We ran HSE06 on r2SCAN geometries on an O atom (bonded to 2 In and 1 Ga; 2.81 Å from the defect) at an O vacancy holding one H (charge +1; as H on metal; the missing O was bonded to 2 Ga and 2 Zn; nearest metals Ga at 1.8 Å, Ga at 1.9 Å, Zn at 2.6 Å, Zn at 3.3 Å and Zn at 3.6 Å) in low-density amorphous InGaZnO4 (5.24 g/cm³) (remark: such values missed their lab check; a learned potential made the glass) and found that its NQCC C_Q for ¹⁷O is 4.85 MHz.